Relaxed structures from a DFT study of these cases:
- a regular Si-Si bond with added F near the interface of SiO2 on relaxed Si0.5Ge0.5(001)
- a regular Si-Si bond near the interface of SiO2 on relaxed Si0.5Ge0.5(001)

They can include metastable forms and reference structures, such as a clean host or a free molecule. Learned potentials proposed many of the starting structures, and made any amorphous part.

A periodic cell (FGe47H4O72Si89, charge +1), relaxed in r2SCAN:
213
Lattice="11.1006 0 0 0 11.1006 0 0.0499 0.6202 30.3851" pbc="T T T"
O 10.418 5.565 0.123
O 10.941 0.382 0.312
O 5.355 9.209 0.398
O 3.515 10.977 0.442
Ge 6.618 1.191 0.501
Ge 1.659 7.35 0.453
Si 4.669 4.803 0.685
Si 6.594 6.319 0.714
Si 0.948 1.494 0.783
Si 9.912 10.299 0.792
Si 9.496 4.47 0.887
Si 5.835 8.324 1.691
Si 2.692 0.344 1.812
Ge 5.606 2.957 1.9
Si 2.821 5.768 1.851
Ge 0.091 8.591 1.91
Si 8.214 0.2 2.018
Ge 10.945 3.055 2.08
Si 8.171 5.674 2.305
Ge 4.203 7.211 3.2
Ge 4.105 1.618 3.273
Si 1.414 4.409 3.266
Ge 9.707 7.204 3.326
Si 6.96 9.784 3.267
Si 1.512 9.918 3.29
Ge 9.58 1.592 3.442
Si 6.912 4.192 3.531
Ge 5.513 0.108 4.625
Ge 0.018 0.145 4.687
Si 2.729 3.014 4.657
Ge 0.007 5.741 4.695
Ge 5.477 5.706 4.701
Si 2.84 8.555 4.684
Si 8.357 8.581 4.721
Si 8.306 2.943 4.902
Ge 6.953 7.156 6.032
Ge 6.924 1.483 6.137
Ge 1.41 1.588 6.085
Si 4.033 4.372 6.068
Si 9.711 4.364 6.136
Ge 1.432 7.149 6.072
Si 4.143 9.913 6.099
Si 9.707 9.91 6.126
Ge 5.436 2.959 7.399
Si 8.339 5.793 7.424
Si 2.781 0.164 7.486
Ge 0.03 3.001 7.517
Si 2.73 5.718 7.495
Ge 0.022 8.537 7.506
Ge 5.564 8.561 7.474
Si 8.323 11.219 7.532
Si 6.658 4.632 8.564
Ge 4.085 7.177 8.843
Ge 9.785 1.476 8.883
Ge 4.135 1.559 8.915
Si 1.432 4.338 8.914
Ge 9.694 7.11 8.91
Si 1.452 9.884 8.9
Si 6.983 9.864 8.91
F 7.595 3.641 9.679
Si 2.792 2.976 10.293
Ge 11.106 5.658 10.296
Ge 5.463 5.783 10.261
Si 2.784 8.531 10.303
Si 8.331 8.515 10.29
Ge 0.077 11.201 10.34
Ge 5.597 11.243 10.295
Si 8.688 2.624 10.622
Ge 1.488 1.567 11.727
Si 4.168 4.314 11.665
Ge 1.452 7.049 11.681
Ge 6.989 7.079 11.67
Si 9.706 9.836 11.675
Si 4.197 9.861 11.677
Ge 7.024 1.45 11.821
Si 9.821 4.284 11.805
Ge 11.095 8.444 13.022
Ge 5.634 3.033 13.079
Si 2.799 5.614 13.098
Si 8.328 5.631 13.052
Ge 5.566 8.473 13.098
Si 2.879 11.236 13.057
Ge 0.12 2.954 13.213
Si 8.408 11.144 13.159
Si 1.414 9.861 14.293
Ge 4.288 1.555 14.446
Ge 9.731 6.962 14.436
Ge 9.732 1.541 14.528
Si 6.962 4.423 14.545
Ge 4.095 7.062 14.482
Si 7.044 9.769 14.484
Si 1.516 4.297 14.633
Si 2.649 8.496 15.743
Si 8.345 3.012 15.839
Si 8.412 8.398 15.82
Ge 0.11 11.181 15.812
Ge 5.736 11.21 15.84
Si 2.877 2.834 15.941
Ge 0.078 5.707 16.001
Ge 5.53 5.814 15.984
Ge 3.772 10.224 16.89
Si 2.038 0.816 17.007
Si 10.212 9.372 16.986
Si 0.862 7.731 17.111
Si 7.15 1.535 17.18
Si 4.253 4.242 17.29
Si 6.968 7.272 17.31
Ge 9.839 4.131 17.372
H 10.829 3.053 17.833
O 8.392 0.883 18.062
O 7.62 6.134 18.263
O 6.394 8.428 18.333
H 3.968 9.837 18.348
O 3.281 5.066 18.372
Si 5.525 2.614 18.457
O 9.812 9.804 18.526
O 1.855 0.712 18.663
O 1.085 7.642 18.755
O 4.348 1.542 18.862
Si 8.812 5.44 19.104
Si 8.923 10.973 19.212
O 0.876 5.183 19.538
Si 2.901 1.54 19.589
O 2.227 2.991 19.609
Si 2.361 4.572 19.622
O 9.842 6.609 19.581
O 6.235 3.085 19.833
Si 0.339 6.684 19.831
Si 6.556 9.074 19.816
O 7.589 10.311 19.852
O 9.854 0.659 20.292
O 5.108 9.6 20.344
O 8.138 4.771 20.423
Si 6.693 4.201 20.897
O 5.554 5.351 20.911
O 7.073 7.952 20.883
O 2.972 4.982 21.048
O 3.151 1.03 21.081
O 3.891 7.399 21.097
O 0.662 7.147 21.334
Si 4.187 5.883 21.577
Si 4.31 8.886 21.575
Si 10.397 11.388 21.784
O 3.011 9.714 22.029
O 9.88 9.874 21.994
O 0.896 11.382 22.05
O 6.824 3.468 22.313
Si 2.495 11.239 22.25
Si 6.829 7.936 22.491
O 5.409 8.694 22.773
O 9.723 1.273 22.858
Si 0.527 6.906 22.925
O 6.821 6.424 23.044
O 4.188 5.774 23.19
O 10.994 5.464 23.275
O 7.996 8.661 23.291
Si 9.524 9.105 23.359
O 1.959 7.064 23.635
O 10.614 7.962 23.578
O 3.036 0.624 23.692
Si 6.496 3.043 23.833
O 5.083 2.281 23.941
Si 9.209 1.974 24.216
O 9.677 3.492 24.15
O 7.598 1.962 24.305
Si 3.194 6.322 24.351
Si 10.061 4.991 24.508
Si 7.134 5.913 24.556
O 9.574 10.057 24.625
Si 3.981 1.416 24.744
O 6.541 4.41 24.722
O 8.737 5.892 24.707
O 2.717 5.062 25.225
O 3.933 7.398 25.294
O 3.044 2.47 25.523
O 9.794 1.302 25.569
O 6.505 6.973 25.616
O 4.666 11.532 25.846
O 10.869 5.052 25.899
Si 10.136 10.854 25.87
O 0.638 10.657 26.019
Si 3.117 3.897 26.256
Si 5.165 7.576 26.326
O 5.234 9.133 26.774
O 4.563 4.167 26.924
Si 4.475 10.53 27.114
O 9.442 10.268 27.214
O 2.886 10.289 27.321
Si 1.416 10.912 27.42
O 2.105 3.88 27.49
Si 10.586 5.027 27.48
O 1.35 1.387 27.717
O 4.925 6.687 27.66
O 9.081 5.548 27.805
O 10.774 3.519 28.084
Si 5.118 5.134 28.087
O 6.668 4.705 28.247
O 0.54 6.054 28.176
Si 1.154 2.871 28.287
O 4.996 11.161 28.534
Si 10.121 9.707 28.567
O 0.588 10.159 28.593
O 10.157 8.108 28.732
Si 7.943 5.399 28.937
Si 0.127 7.058 29.376
O 4.373 4.961 29.519
H 7.38 2.333 29.649
O 7.418 6.802 29.615
O 1.576 2.865 29.843
O 9.295 10.332 29.805
O 8.547 4.452 30.128
Si 5.029 11.283 30.166
H 2.744 8.971 30.334

A periodic cell (FGe47H4O72Si89, net moment 1 μB), relaxed in r2SCAN:
213
Lattice="11.1006 0 0 0 11.1006 0 0.0499 0.6202 30.3851" pbc="T T T"
O 10.413 5.557 0.108
O 10.946 0.376 0.3
O 5.356 9.208 0.388
O 3.511 10.976 0.433
Ge 6.619 1.196 0.501
Ge 1.659 7.351 0.459
Si 4.673 4.803 0.687
Si 6.595 6.322 0.714
Si 0.947 1.49 0.783
Si 9.914 10.299 0.795
Si 9.492 4.464 0.882
Si 5.834 8.326 1.689
Si 2.693 0.342 1.811
Ge 5.605 2.958 1.905
Si 2.824 5.767 1.851
Ge 0.09 8.591 1.915
Si 8.217 0.205 2.015
Ge 10.938 3.05 2.073
Si 8.173 5.67 2.3
Ge 4.206 7.213 3.198
Ge 4.108 1.61 3.272
Si 1.409 4.404 3.256
Ge 9.711 7.195 3.326
Si 6.964 9.786 3.259
Si 1.514 9.92 3.293
Ge 9.581 1.592 3.45
Si 6.912 4.196 3.535
Ge 5.522 0.105 4.626
Si 2.72 3.008 4.642
Ge 0.022 0.146 4.695
Ge 0.012 5.733 4.697
Ge 5.478 5.714 4.706
Si 2.842 8.555 4.686
Si 8.361 8.581 4.71
Si 8.304 2.945 4.908
Si 4.01 4.374 6.047
Ge 6.957 7.173 6.03
Ge 6.91 1.492 6.144
Ge 1.414 1.593 6.091
Si 9.707 4.372 6.142
Ge 1.433 7.149 6.074
Si 4.148 9.911 6.1
Si 9.704 9.906 6.123
Ge 5.408 2.984 7.375
Si 8.322 5.805 7.414
Si 2.792 0.16 7.487
Ge 0.017 2.995 7.519
Si 2.731 5.715 7.497
Ge 0.025 8.536 7.506
Ge 5.566 8.562 7.487
Si 8.325 11.222 7.521
Si 6.74 4.535 8.589
Ge 9.814 1.434 8.867
Ge 4.143 1.567 8.908
Si 1.427 4.334 8.912
Ge 4.14 7.118 8.858
Ge 9.691 7.108 8.899
Si 1.503 9.84 8.891
Si 6.988 9.877 8.915
F 7.691 3.467 9.377
Si 2.79 2.974 10.291
Ge 5.531 5.712 10.261
Ge 11.099 5.662 10.293
Si 2.831 8.492 10.296
Si 8.336 8.519 10.287
Ge 0.117 11.162 10.304
Ge 5.614 11.274 10.311
Ge 8.95 2.325 10.932
Ge 1.466 1.574 11.719
Si 4.165 4.312 11.667
Ge 1.45 7.055 11.677
Ge 6.987 7.088 11.67
Si 4.203 9.869 11.669
Si 9.696 9.867 11.663
Si 6.965 1.459 11.835
Si 9.812 4.327 11.819
Ge 11.081 8.461 13.008
Si 2.872 11.246 13.044
Ge 5.623 3.017 13.066
Si 2.797 5.619 13.097
Si 8.328 5.66 13.061
Ge 5.569 8.486 13.096
Si 8.359 11.178 13.128
Ge 0.127 3.001 13.218
Si 1.409 9.868 14.281
Ge 4.283 1.553 14.449
Ge 9.737 6.977 14.444
Ge 9.724 1.557 14.496
Si 6.957 4.421 14.529
Ge 4.095 7.071 14.472
Si 7.055 9.769 14.49
Si 1.539 4.302 14.654
Si 2.645 8.503 15.734
Si 8.342 3.015 15.829
Si 8.418 8.404 15.833
Ge 0.101 11.197 15.794
Ge 5.734 11.205 15.839
Si 2.89 2.838 15.956
Ge 0.088 5.718 16.001
Ge 5.531 5.816 15.973
Ge 3.763 10.23 16.888
Si 2.031 0.824 17.003
Si 10.217 9.388 16.983
Si 0.861 7.743 17.108
Si 7.146 1.54 17.171
Si 4.265 4.249 17.294
Si 6.97 7.271 17.305
Ge 9.833 4.141 17.358
H 10.818 3.066 17.84
O 8.383 0.896 18.074
O 7.605 6.14 18.282
O 6.389 8.427 18.333
H 3.948 9.839 18.347
O 3.286 5.068 18.382
Si 5.53 2.621 18.455
O 9.828 9.825 18.53
O 1.849 0.72 18.665
O 1.086 7.652 18.757
O 4.349 1.554 18.871
Si 8.812 5.442 19.097
Si 8.925 10.982 19.209
O 0.877 5.19 19.546
Si 2.899 1.546 19.585
O 2.222 2.996 19.629
Si 2.36 4.577 19.624
O 9.839 6.614 19.584
O 6.247 3.074 19.839
Si 0.337 6.692 19.825
Si 6.56 9.074 19.81
O 7.599 10.306 19.856
O 9.85 0.668 20.301
O 5.116 9.606 20.35
O 8.146 4.772 20.425
Si 6.702 4.197 20.892
O 5.557 5.341 20.914
O 7.072 7.952 20.883
O 3.148 1.028 21.08
O 2.969 4.99 21.054
O 3.904 7.4 21.1
O 0.656 7.157 21.332
Si 4.192 5.881 21.576
Si 4.318 8.889 21.575
Si 10.397 11.39 21.785
O 3.016 9.712 22.032
O 9.879 9.878 21.999
O 0.897 11.377 22.058
Si 2.497 11.238 22.247
O 6.837 3.472 22.316
Si 6.83 7.936 22.488
O 5.415 8.699 22.778
O 9.73 1.276 22.866
Si 0.526 6.911 22.919
O 6.818 6.424 23.043
O 4.192 5.774 23.19
O 10.987 5.471 23.27
O 8.001 8.652 23.292
Si 9.526 9.106 23.362
O 1.959 7.06 23.63
O 10.622 7.97 23.585
O 3.04 0.624 23.69
Si 6.501 3.046 23.831
O 5.089 2.28 23.935
Si 9.213 1.976 24.221
O 9.683 3.494 24.159
O 7.602 1.966 24.309
Si 3.195 6.322 24.346
Si 10.061 4.997 24.508
Si 7.13 5.914 24.555
O 9.563 10.059 24.629
Si 3.985 1.417 24.739
O 6.539 4.41 24.723
O 8.734 5.894 24.706
O 2.718 5.064 25.224
O 3.93 7.402 25.289
O 3.05 2.473 25.517
O 9.795 1.302 25.574
O 6.502 6.975 25.614
O 4.672 11.536 25.842
O 10.873 5.065 25.896
Si 10.133 10.852 25.872
O 0.635 10.652 26.012
Si 3.12 3.898 26.254
Si 5.161 7.578 26.324
O 5.232 9.136 26.768
O 4.565 4.169 26.921
Si 4.477 10.535 27.113
O 9.442 10.267 27.216
O 2.886 10.296 27.309
Si 1.414 10.914 27.413
O 2.107 3.878 27.486
Si 10.589 5.036 27.478
O 1.341 1.391 27.699
O 4.916 6.689 27.655
O 9.084 5.556 27.798
O 10.774 3.524 28.074
Si 5.12 5.137 28.086
O 6.674 4.716 28.228
O 0.547 6.058 28.171
Si 1.151 2.871 28.284
O 4.996 11.165 28.53
Si 10.124 9.705 28.57
O 0.591 10.161 28.587
O 10.164 8.107 28.724
Si 7.944 5.406 28.932
Si 0.134 7.059 29.379
O 4.381 4.958 29.516
H 7.367 2.331 29.636
O 7.416 6.806 29.608
O 1.575 2.858 29.835
O 9.299 10.329 29.805
O 8.544 4.451 30.115
Si 5.03 11.286 30.168
H 2.741 8.967 30.32

A periodic cell (FGe47H4O72Si89, charge +1), relaxed in r2SCAN:
213
Lattice="11.1006 0 0 0 11.1006 0 0.0499 0.6202 30.3851" pbc="T T T"
O 10.42 5.565 0.12
O 10.942 0.381 0.308
O 5.357 9.209 0.394
O 3.517 10.978 0.438
Ge 6.621 1.19 0.5
Ge 1.661 7.35 0.451
Si 4.671 4.803 0.681
Si 6.595 6.319 0.71
Si 0.948 1.493 0.778
Si 9.913 10.298 0.79
Si 9.497 4.469 0.882
Si 5.837 8.324 1.687
Si 2.693 0.345 1.808
Si 2.824 5.768 1.848
Ge 5.609 2.958 1.897
Ge 0.093 8.591 1.907
Si 8.216 0.198 2.017
Ge 10.945 3.054 2.075
Si 8.171 5.672 2.3
Ge 4.206 7.212 3.198
Ge 4.107 1.619 3.268
Si 1.414 4.409 3.261
Ge 9.708 7.202 3.32
Si 6.961 9.782 3.265
Si 1.515 9.919 3.287
Ge 9.584 1.591 3.44
Si 6.913 4.194 3.53
Ge 5.514 0.109 4.619
Si 2.731 3.016 4.65
Ge 0.022 0.146 4.686
Ge 0.008 5.742 4.689
Ge 5.48 5.709 4.702
Si 2.843 8.556 4.682
Si 8.356 8.574 4.717
Si 8.309 2.942 4.899
Ge 6.958 7.153 6.04
Ge 6.919 1.487 6.132
Ge 1.42 1.589 6.081
Si 4.032 4.373 6.062
Si 9.712 4.367 6.131
Ge 1.432 7.151 6.066
Si 4.146 9.915 6.095
Si 9.708 9.904 6.117
Ge 5.438 2.97 7.392
Si 8.336 5.781 7.432
Si 2.791 0.167 7.489
Ge 0.041 3.011 7.506
Si 2.73 5.722 7.489
Ge 0.023 8.538 7.504
Ge 5.565 8.566 7.474
Si 8.314 11.208 7.516
Si 6.669 4.614 8.591
Ge 9.802 1.456 8.835
Ge 4.073 7.191 8.837
Ge 4.15 1.565 8.914
Si 1.44 4.34 8.912
Ge 9.695 7.108 8.904
Si 1.455 9.885 8.896
Si 6.985 9.866 8.915
F 7.485 3.668 9.727
Ge 5.448 5.801 10.244
Si 2.801 2.978 10.289
Ge 11.114 5.664 10.289
Si 2.785 8.541 10.302
Si 8.333 8.512 10.287
Ge 0.081 11.2 10.335
Ge 5.619 11.261 10.312
Ge 8.765 2.514 10.718
Ge 1.492 1.573 11.723
Si 4.181 4.315 11.657
Ge 1.458 7.053 11.68
Ge 6.984 7.078 11.661
Si 9.7 9.84 11.671
Si 4.204 9.866 11.675
Si 9.851 4.313 11.829
Si 6.997 1.414 11.852
Ge 11.095 8.449 13.018
Ge 5.656 3.016 13.055
Si 2.808 5.612 13.096
Si 8.326 5.638 13.052
Ge 5.569 8.473 13.096
Si 2.881 11.237 13.055
Ge 0.139 2.962 13.226
Si 8.388 11.146 13.154
Si 1.416 9.861 14.289
Ge 4.296 1.556 14.439
Ge 9.734 6.965 14.435
Ge 9.731 1.543 14.519
Si 6.967 4.413 14.537
Ge 4.099 7.061 14.479
Si 7.044 9.762 14.491
Si 1.533 4.303 14.643
Si 2.652 8.496 15.74
Si 8.35 3.012 15.837
Si 8.417 8.396 15.824
Ge 0.11 11.183 15.805
Ge 5.737 11.21 15.839
Si 2.892 2.836 15.942
Ge 0.082 5.71 16
Ge 5.536 5.809 15.977
Ge 3.773 10.225 16.887
Si 2.041 0.82 17
Si 10.217 9.375 16.985
Si 0.866 7.734 17.109
Si 7.154 1.535 17.178
Si 4.264 4.243 17.292
Si 6.973 7.266 17.308
Ge 9.844 4.131 17.37
H 10.834 3.053 17.83
O 8.396 0.882 18.059
O 7.621 6.128 18.264
O 6.394 8.421 18.329
H 3.965 9.84 18.345
O 3.287 5.068 18.37
Si 5.532 2.614 18.459
O 9.82 9.806 18.526
O 1.857 0.715 18.656
O 1.088 7.646 18.753
O 4.352 1.543 18.86
Si 8.817 5.438 19.104
Si 8.927 10.972 19.21
O 0.881 5.185 19.534
Si 2.903 1.541 19.584
O 2.23 2.993 19.603
Si 2.365 4.574 19.619
O 9.845 6.609 19.578
O 6.244 3.079 19.836
Si 0.343 6.686 19.828
Si 6.559 9.07 19.812
O 7.592 10.307 19.845
O 9.854 0.66 20.292
O 5.111 9.598 20.34
O 8.144 4.769 20.423
Si 6.699 4.198 20.898
O 5.558 5.346 20.909
O 7.076 7.95 20.88
O 2.976 4.98 21.046
O 3.15 1.029 21.076
O 3.896 7.397 21.094
O 0.664 7.149 21.332
Si 4.192 5.881 21.575
Si 4.314 8.885 21.571
Si 10.398 11.388 21.783
O 3.015 9.713 22.024
O 9.88 9.876 21.993
O 0.898 11.379 22.048
Si 2.497 11.238 22.246
O 6.831 3.468 22.315
Si 6.831 7.934 22.488
O 5.413 8.694 22.77
O 9.727 1.275 22.858
Si 0.53 6.908 22.922
O 6.822 6.422 23.042
O 4.191 5.772 23.188
O 10.995 5.467 23.271
O 7.999 8.657 23.289
Si 9.526 9.105 23.358
O 1.963 7.063 23.63
O 10.62 7.965 23.577
O 3.04 0.624 23.687
Si 6.5 3.043 23.834
O 5.087 2.28 23.939
O 9.68 3.493 24.149
Si 9.213 1.975 24.216
O 7.602 1.962 24.306
Si 3.197 6.321 24.347
Si 10.063 4.993 24.505
Si 7.136 5.913 24.554
O 9.572 10.058 24.624
Si 3.983 1.416 24.74
O 6.544 4.41 24.723
O 8.739 5.894 24.704
O 2.719 5.063 25.223
O 3.936 7.398 25.29
O 3.046 2.47 25.518
O 9.8 1.302 25.568
O 6.507 6.974 25.614
O 4.667 11.532 25.843
O 10.873 5.055 25.896
Si 10.137 10.853 25.868
O 0.639 10.652 26.016
Si 3.119 3.896 26.252
Si 5.167 7.576 26.324
O 5.235 9.133 26.771
O 4.564 4.165 26.922
Si 4.477 10.531 27.111
O 9.443 10.268 27.212
O 2.887 10.29 27.319
Si 1.416 10.911 27.416
O 2.105 3.879 27.485
Si 10.588 5.029 27.476
O 1.347 1.387 27.709
O 4.924 6.686 27.656
O 9.083 5.55 27.799
O 10.774 3.52 28.079
Si 5.119 5.133 28.084
O 6.67 4.705 28.242
O 0.543 6.053 28.173
Si 1.153 2.87 28.282
O 4.998 11.162 28.53
Si 10.122 9.706 28.566
O 0.589 10.159 28.591
O 10.16 8.108 28.729
Si 7.944 5.4 28.932
Si 0.13 7.058 29.374
O 4.375 4.96 29.516
H 7.384 2.331 29.647
O 7.419 6.802 29.61
O 1.576 2.863 29.837
O 9.296 10.33 29.804
O 8.55 4.453 30.121
Si 5.031 11.284 30.163
H 2.746 8.971 30.331

A periodic cell (FGe47H4O72Si89, charge -1), relaxed in r2SCAN:
213
Lattice="11.1006 0 0 0 11.1006 0 0.0499 0.6202 30.3851" pbc="T T T"
O 10.413 5.545 0.096
O 10.952 0.372 0.29
O 5.36 9.201 0.382
O 3.514 10.972 0.426
Ge 6.627 1.192 0.501
Ge 1.666 7.344 0.464
Si 4.68 4.799 0.689
Si 6.6 6.318 0.716
Si 0.952 1.484 0.786
Si 9.921 10.296 0.797
Si 9.496 4.454 0.882
Si 5.838 8.322 1.69
Si 2.698 0.335 1.812
Ge 5.61 2.953 1.906
Si 2.832 5.76 1.854
Ge 0.095 8.587 1.917
Si 8.226 0.201 2.018
Ge 10.944 3.044 2.076
Si 8.178 5.662 2.298
Ge 4.214 7.207 3.202
Ge 4.114 1.603 3.27
Si 1.418 4.396 3.259
Ge 9.717 7.184 3.324
Si 6.972 9.779 3.258
Si 1.521 9.916 3.294
Ge 9.587 1.586 3.458
Si 6.916 4.191 3.538
Ge 5.53 0.099 4.624
Si 2.732 3 4.645
Ge 0.03 0.14 4.703
Ge 0.018 5.725 4.697
Ge 5.484 5.709 4.715
Si 2.846 8.549 4.688
Si 8.369 8.571 4.708
Si 8.307 2.941 4.913
Ge 6.961 7.173 6.037
Ge 6.912 1.484 6.145
Ge 1.421 1.593 6.095
Si 4.02 4.364 6.059
Si 9.71 4.371 6.143
Ge 1.437 7.141 6.076
Si 4.153 9.908 6.099
Si 9.706 9.895 6.123
Ge 5.422 2.978 7.392
Si 8.326 5.803 7.416
Si 2.798 0.154 7.483
Ge 11.106 2.978 7.516
Si 2.73 5.705 7.504
Ge 0.03 8.528 7.507
Ge 5.567 8.561 7.495
Si 8.336 11.218 7.51
Si 6.774 4.512 8.614
Ge 9.774 1.457 8.869
Ge 4.138 1.561 8.911
Si 1.41 4.327 8.912
Ge 4.147 7.104 8.862
Ge 9.692 7.107 8.904
Si 1.517 9.83 8.883
Si 6.99 9.886 8.916
F 7.743 3.483 9.396
Si 2.779 2.971 10.29
Ge 11.079 5.647 10.307
Ge 5.54 5.702 10.264
Si 2.834 8.482 10.295
Si 8.339 8.526 10.287
Ge 0.11 11.166 10.272
Ge 5.609 11.283 10.32
Ge 9.102 2.138 11.1
Ge 1.44 1.575 11.715
Si 4.146 4.32 11.667
Ge 1.438 7.055 11.674
Ge 6.984 7.097 11.672
Si 4.197 9.87 11.666
Si 9.691 9.894 11.654
Si 6.949 1.506 11.812
Si 9.766 4.301 11.802
Ge 11.063 8.469 12.993
Si 2.86 11.252 13.034
Ge 5.595 3.021 13.06
Si 2.786 5.628 13.097
Si 8.328 5.665 13.052
Ge 5.569 8.499 13.097
Si 8.347 11.213 13.097
Ge 0.12 3.027 13.216
Si 1.395 9.873 14.271
Ge 9.726 6.986 14.441
Ge 4.267 1.558 14.45
Ge 9.718 1.567 14.484
Si 6.944 4.426 14.517
Ge 4.091 7.081 14.466
Si 7.064 9.786 14.482
Si 1.539 4.307 14.663
Si 2.636 8.511 15.727
Si 8.33 3.02 15.82
Si 8.411 8.412 15.834
Ge 0.091 11.207 15.789
Ge 5.727 11.206 15.832
Si 2.885 2.842 15.966
Ge 0.084 5.729 15.996
Ge 5.527 5.822 15.968
Ge 3.753 10.239 16.885
Si 2.022 0.828 17.006
Si 10.211 9.395 16.979
Si 0.852 7.752 17.103
Si 7.137 1.545 17.163
Ge 9.82 4.152 17.345
Si 4.263 4.255 17.293
Si 6.966 7.278 17.301
H 10.799 3.081 17.849
O 8.369 0.909 18.086
O 7.59 6.155 18.301
O 6.382 8.435 18.337
H 3.936 9.841 18.344
Si 5.527 2.628 18.448
O 3.286 5.067 18.396
O 9.827 9.836 18.532
O 1.841 0.725 18.674
O 1.082 7.656 18.759
O 4.347 1.564 18.883
Si 8.807 5.448 19.09
Si 8.92 10.99 19.206
Si 2.895 1.549 19.586
Si 2.357 4.578 19.63
O 0.874 5.192 19.558
O 9.834 6.616 19.595
O 2.215 2.997 19.656
O 6.247 3.071 19.841
Si 0.332 6.696 19.821
Si 6.56 9.08 19.809
O 7.603 10.307 19.869
O 9.846 0.672 20.307
O 8.147 4.775 20.426
O 5.119 9.614 20.361
Si 6.705 4.196 20.885
O 5.557 5.338 20.922
O 7.068 7.955 20.886
O 3.148 1.024 21.082
O 2.963 4.996 21.064
O 3.907 7.403 21.105
O 0.655 7.163 21.333
Si 4.192 5.882 21.576
Si 4.321 8.892 21.578
Si 10.397 11.389 21.784
O 3.017 9.71 22.042
O 9.882 9.876 22.002
O 0.896 11.376 22.066
Si 2.497 11.237 22.247
O 6.845 3.473 22.314
Si 6.829 7.937 22.487
O 5.414 8.698 22.787
O 9.73 1.271 22.871
Si 0.524 6.91 22.915
O 6.821 6.425 23.044
O 4.194 5.779 23.194
O 10.987 5.469 23.269
O 8 8.652 23.295
Si 9.526 9.104 23.362
O 1.955 7.06 23.634
O 10.619 7.965 23.59
O 3.04 0.624 23.692
Si 6.503 3.047 23.825
O 5.092 2.278 23.93
Si 9.214 1.974 24.223
O 9.687 3.492 24.161
O 7.603 1.967 24.312
Si 3.193 6.323 24.347
Si 10.063 4.996 24.508
Si 7.131 5.913 24.553
O 9.563 10.057 24.63
Si 3.989 1.417 24.737
O 6.539 4.41 24.721
O 8.734 5.89 24.707
O 2.717 5.064 25.224
O 3.927 7.402 25.293
O 3.057 2.476 25.515
O 9.794 1.299 25.577
O 6.501 6.974 25.612
O 4.679 11.538 25.84
O 10.876 5.064 25.894
Si 10.135 10.85 25.872
O 0.638 10.652 26.007
Si 3.124 3.9 26.254
Si 5.162 7.578 26.324
O 5.236 9.137 26.762
O 4.57 4.175 26.916
Si 4.483 10.537 27.113
O 9.448 10.263 27.216
O 2.89 10.297 27.298
Si 1.418 10.914 27.408
O 2.113 3.875 27.486
Si 10.594 5.036 27.478
O 1.345 1.391 27.689
O 4.92 6.69 27.655
O 9.088 5.552 27.793
O 10.78 3.522 28.068
Si 5.127 5.137 28.087
O 6.68 4.716 28.219
O 0.554 6.057 28.165
Si 1.156 2.869 28.285
O 5 11.163 28.528
Si 10.132 9.701 28.572
O 0.598 10.16 28.58
O 10.175 8.103 28.718
Si 7.95 5.403 28.933
Si 0.143 7.054 29.381
O 4.386 4.955 29.513
H 7.372 2.315 29.628
O 7.42 6.802 29.604
O 1.58 2.851 29.834
O 9.306 10.325 29.804
O 8.55 4.442 30.108
Si 5.036 11.283 30.171
H 2.743 8.954 30.305
